First-principles data

Within LDA, Ni4GeSi3 in No. 146 is found to have a volume per atom of 11.3 Å^3/atom.

SnGe9 in Imm2 (-3% biaxial strain in the (100) plane) was studied in r²SCAN, where its strain-induced change in total energy equals 23.09 meV atom⁻¹ and its direction-averaged in-plane stress σ_ip (positive for tension) equals -5.136 GPa.